MS2 gives BaCdBiF (P4/nmm) (remark: doubtful: it includes the strain energy of another functional's geometry) a ΔH_f of -1.73 eV atom⁻¹. PET-OMAD-S (machine-learned potential) gives ZrNbV4 intermetallic (F-43m) ([111] axis strained uniaxially by +1%) a mean atomic volume of 15.3 A^3/atom. r²SCAN+SOC gives BaLaS2F (P4/nmm) a calculated band gap of 0.81 eV. PET-OMAD-S (machine-learned potential) predicts that CdZn4S3Te2 (R3m) (biaxial ε_∥ = +0.75%, (11-20) plane) has a mean atomic volume of 23.9 A^3/atom.